DFT results

Calculations on Li2AlF5 [P4/mmm] with HSE06 yield a computed Eg (direct) of 8.161 eV. With HSE06+D3(BJ), we obtain for Sn3Pt2S8Se2 [P3m1] (ε = -1.5% along [11-20], all other strain components zero) a computed Eg (direct) of 2.094 eV, a strain energy of 2.543 meV atom⁻¹ and a uniaxial normal stress (compression negative) of -2.690 GPa.